First-principles data

Crystal & Symmetry & Case & Theory & Result \\
\hline
NbWS$_4$ & - & 2D slab & DFT-PBEsol & lattice constant a 3.234 Å; lattice constant b 5.618 Å; mean distance to the nearest neighbour 2.410 Å; height between the outermost atoms 3.126 Å \\
ordered ZnS$_{0.5}$Se$_{0.5}$ & P3m1 & +4.5% biaxial strain in the (0001) plane, other dimensions held & HSE06@PBE & calculated band gap 2.27 eV \\
Si$_8$C$_7$Ge & Pm & +2% biaxial strain in the (100) plane & DFT-r2SCAN & calculated band gap 0.00 eV \\
ordered Na$_{0.5}$Li$_{0.5}$AlO$_2$ & Pc & +2% biaxial strain in the (100) plane, other dimensions held & MACE-MPA-0 (machine-learned potential) & energy relative to the unstrained cell 3.462 meV/atom; mean in-plane stress, positive in tension 1.897 GPa \\